First-principles data

At the r²SCAN level, an O atom (bonded to 3 Ga at 1.85 to 1.97 Å) in Ga2O3 (amorphous) (defect-free, melt-quenched sample 5) (remark: such values missed their lab check; a learned potential made the glass) shows an electric quadrupole coupling constant C_Q of the O-17 nucleus of 5.06 MHz and a quadrupole asymmetry parameter η of 0.47. According to r2SCAN+rVV10, lone calcium atom on a free-standing one-layer 1H-WS2 membrane with a top-side S vacancy dimer (adsorbed from above) (remark: this method missed its lab check) has an out-of-plane position relative to the sheet centre plane of 2.58 Å. At the r2SCAN on r2SCAN+rVV10 geometries level, an O atom (in C4H12NO3Si; bonded to H and O; donating an H bond to O) of the adsorbed product of the step O-SiH2(NEt2)* + O3 → O-SiH(NEt2)(OOOH)* (earlier: SiH2(NEt2)2 binds at O-H and loses NEt2 as HNEt2) on α-cristobalite SiO2(101) surface with 4.9 single silanol groups per nm² (surface coverage 0.61 nm⁻²) (remark: the product may have lower forms; less sure, as electrons probably drifted into a level that the hole pulls down) shows an O Bader charge (core-hole state, incl. hole charge) of -0.36 e and a screening electrons gained by the adsorbate with the core hole (Bader count, which overstates charge transfer) of 0.11. At the HSE06 ΔSCF on r2SCAN geometries level, Cl on C's site next to Ga on Si's site in 4H-SiC (space group P63mc) (4H polytype, charge 0, on the Si site with 4 C at 1.89 to 1.90 Å and the C site with 4 Si at 1.88 to 1.90 Å, atom: Cl with 3 Si at 2.21 to 2.58 Å and 1 Ga at 2.35 Å, part of the defect) (remark: such values missed their lab check, which had only other elements) shows a Cl 2p BE shift referenced to the chlorine-on-carbon defect with charge +3 of -1.79 eV. At the r2SCAN on HSE06 geometries level, Hf on In's site next to Li on Zn's site in InGaZnO4 (space group P2/m) (Ga and Zn ordered in rows, charge +1, spin 1/2, on the In site with 6 O at a mean 2.19 Å, about C1 symmetry, nucleus: Ga with 5 O at 1.86 to 2.11 Å, 1.97 Å from the atom with the most spin, the higher in isotropic coupling's size of 2 such) shows a ⁶⁹Ga nuclear quadrupole coupling eQV_zz/h of 17.7 MHz and a site spin magnetisation (Voronoi-cell integration) of -0.009 electrons. According to RPBE on r2SCAN geometries, the recoil ejection of HfCl from the surface of amorphous HfO2 with 6.7 OH per nm², then with OH replaced by Cl at 3.3 per nm² (HfCl with its bridging ligands kicked collectively along the outward normal, 5 Hf–O + 1 Hf–Cl + 1 Cl–Hf bonds to the surface, Hf depth 3.39 Å below the top atom, cell area 1.19 nm², 0 K) (remark: not checked against measurements; a learned potential made the glass) has an unrelaxed removal energy of neutral HfCl (all atoms fixed) of 18.29 eV. At the RPBE on r2SCAN geometries level, vacancy-mediated migration of Al in cubic ruthenium silicide RuSi (space group Pm-3m) (replacing silicon, with a silicon-site vacancy as its partner) (remark: not checked against measurements) shows a solute–vacancy binding enthalpy at 0 K (positive when the pair is bound) of -0.05 eV. According to RPBE//rev-vdW-DF2, Al(N(CH3)2)3 adsorbed on Al/Ni-terminated NiAl(110) precovered with 12.2 Al per nm² (cell cross-section 1.64 nm^2) (remark: the same calculation in rev-vdW-DF2 missed its lab check on clean surfaces) has an adsorbate binding energy (negative = attractive) of -0.65 eV and a ΔE_ads relative to the clean surface (positive = weaker adsorption) of 0.10 eV. According to PBEsol + non-self-consistent spin-orbit coupling on rescaled r2SCAN geometries, TaN (space group Fm-3m) (remark: not checked against measurements) has an area-normalised bulk conductance in the ballistic limit ([001] direction, 300 K) of 1.41 ×10¹⁵ S/m². According to HSE, Fe on In's site in zinc-blende InP (space group F-43m) (charge -1, spin 2, about D2d symmetry, nucleus: In with 4 P at 2.54 to 2.57 Å, 4.12 Å from the atom with the most spin, mean of 4 alike) (remark: the isotropic part lacks core polarization) has a Fermi contact hyperfine parameter a of ¹¹⁵In of 24.4 MHz and a b(¹¹⁵In) (A∥ = a + 2b) of 1.28 MHz. According to r2SCAN with HSE06 band edges, an interstitial Ag atom in tetragonal zinc tin oxide Zn2SnO4 (space group P4122) (remark: a lower state may be missing; a charge may not be stable; the carriers may be the host's own; the guest may have taken a host atom's site) has a highest thermodynamically stable charge state of 4 e. According to r2SCAN + harmonic transition-state theory, a regular O atom near the interface of Al2O3 on cation-terminated In0.5Ga0.5As(001) (1.5 Å into the amorphous Al2O3 from interface 2, the lower cation-terminated (001) face of In0.5Ga0.5As against Al2O3, total charge +1, reaction: H in a bond of the channel → H on the interface's O) (remark: one path at one site in one model; the bonds that change differ from those named; only H's modes are counted; no tunnelling; not checked against measurements) has a forward kinetic isotope effect, kH/kD, at 125 °C of 2.1 and a forward kinetic isotope effect, kH/kD, at 400 °C of 1.7. At the r²SCAN level, an O atom (bonded to 2 In and 2 Zn; 2.40 Å from the defect) at interstitial H (charge -1; as H on metal; nearest metals Zn at 1.7 Å, In at 1.9 Å, Zn at 2.6 Å, In at 3.2 Å and In at 3.3 Å) in non-crystalline In–Ga–Zn oxide with [In]:[Ga]:[Zn] = 5:1:3 (remark: not checked against measurements; a learned potential made the glass; usually not the lowest form at this charge; includes a lasting rearrangement of the glass; without the cell's charged background, about 0.2 eV higher per unit of positive charge; with the core hole its sign may differ) shows an O 1s XPS binding energy shift (initial-state approximation) referenced to the mean of all O sites in the defect-free film of 0.03 eV and an O 1s BE shift (initial state only, same atom, defective minus pristine) of -0.39 eV. At the r2SCAN on r2SCAN+rVV10 geometries level, a surface Si atom (bonded to 3 Si, and to C of the adsorbate; 1.7 Å below the adsorbate-free surface's top heavy atom; one of 2 alike) beside reacted hexafluorobutadiene (turned into C4H4F6N2 (with H4N2 from the slab, on Si)) on Si(100)-(2×1):H,NH2 with one of each on every dimer and all NH2 along the same edge of the row (surface coverage 0.85 nm⁻²) (remark: other products may be lower) shows a Si Bader charge (ground state) of 0.52 e, a Si Bader charge (core-hole state, incl. hole charge) of -0.74 e and a spread of initial-state Si 2p3/2 binding-energy shifts over like sites (maximum minus minimum) of 0.08 eV. According to binary-encounter-Bethe (BEB) theory on G0W0 levels//ωB97X-D3(BJ), gaseous SeHI (name: hydridoiodoselenium) (remark: not checked against measurements) has a total electron ionization cross section at 10 eV of 0.267 Å², a total electron ionization cross section at 12 eV of 1.27 Å², a total electron ionization cross section at 15 eV of 3.25 Å², a total electron ionization cross section at 20 eV of 5.93 Å², a total electron ionization cross section at 30 eV of 8.96 Å² and a total electron ionization cross section at 50 eV of 10.5 Å². At the harmonic transition-state theory on optB88-vdW//rev-vdW-DF2 level, the reaction cyclo[C(CH2CH3)CH(O)CHCHCH]* + O* → cyclo[C(CHCH3)CH(O)CHCHCH]* + OH* on Rh(100) (remark: the same calculation in rev-vdW-DF2 missed its lab check on barriers) shows a log10 of the site-normalized forward rate constant in s⁻¹ at unit coverages, 200 °C of 3.7, a log10 of the site-normalized forward rate constant in s⁻¹ at unit coverages, 300 °C of 5.2, a log10 of the site-normalized forward rate constant in s⁻¹ at unit coverages, 400 °C of 6.3 and a lg(k_rev/s⁻¹) at 300 °C, site-normalised, unit coverages of 3.9.